Formula  System  Functional  Remark  M–O chain-axis lattice parameter [Å]  Unit-cell length along the halogen-bridged direction [Å]  Height difference h between the uppermost and lowermost atomic planes [Å]  Metal dimerization, long minus short metal-metal distance across the halogen bridges [Å]  in-plane dipole moment per unit area (2D polarization) [pC/m]  Cation effective charge over the full polar displacement [e]
an NbOI2-type monolayer of NbOI2  at -1% biaxial strain, relaxed from a polar start  r2SCAN+rVV10  not checked against measurements  3.855  7.436  4.62  1.258  54  10.1